DFT results

orthorhombic RbHg₂InTe₄ (space group I222), (010) surface, 13.2 Å thin film / GGA-PBEsol / calculated smallest direct gap 1.627 eV
orthorhombic HgSe (space group Pmmn), (100) surface, 6.5 Å thin film / HISS+SOC / calculated smallest direct gap 1.690 eV; vs measured: bulk HgSe (F-43m): band gap 0.0 eV (zero-gap material)
Zn5SSe2Te2 (space group I-4m2), (100) surface, 8.2 Å film / HSE06 hybrid DFT / calculated smallest direct gap 2.411 eV
CsNaHgTe2 (space group I-4m2), (100) surface, 11.9 Å film / HISS+SOC / calculated smallest direct gap 1.361 eV
rhombohedral ZrBrCl (space group R3m), 2D sheet, thickness of 3 layers / DFT-LDA / calculated smallest direct gap 0.876 eV
orthorhombic KCN (space group Pmmn), (001) surface, 10.5 Å thin film / r²SCAN+rVV10 / calculated smallest direct gap 5.405 eV
Cs₂ThI₆, (111)-oriented slab, approximately 14 Å thick, indexed in the unit cell of the ordered structure / HSE12 / calculated smallest direct gap 4.299 eV
BaTiO3 (space group C2/c), (001) surface, 5.9 Å film / HSE06 hybrid DFT / calculated smallest direct gap 5.008 eV; vs measured: bulk BaTiO3 (P4mm): smallest direct gap 3.05 eV (298 K, optical absorption)
orthorhombic Sc₃InN₄ (space group Pmmn) / r2SCAN meta-GGA / calculated smallest direct gap 1.027 eV
orthorhombic Hg₂Zn₃Se₅ (space group Imm2) / SCAN+rVV10 / calculated smallest direct gap 0.409 eV
monoclinic Cd₂Zn₃S₅ (space group C2) / HISS / calculated smallest direct gap 3.191 eV
rhombohedral Ga₂Al₂N₃P (space group R3m), (112̄0) surface, 8.2 Å thin film / GGA-PBEsol / calculated smallest direct gap 0.643 eV
Pb3Sn2SeTe4 (space group I4/mmm), (110) surface, 6.3 Å film / GGA-PBEsol / calculated smallest direct gap 0.483 eV
rhombohedral SrBi₂O₄ (space group R3̄m) / HSE06+D3 / calculated smallest direct gap 3.850 eV / hole mass (harmonic mean over directions) 1.109 m_e
orthorhombic CsAlCl₄ (space group Pnma), (100) surface, 17.5 Å thin film / HISS / calculated smallest direct gap 7.330 eV
orthorhombic Ag₂TeS (space group Cmc2₁), (100) surface, 8.9 Å thin film / HSE12s / calculated smallest direct gap 1.615 eV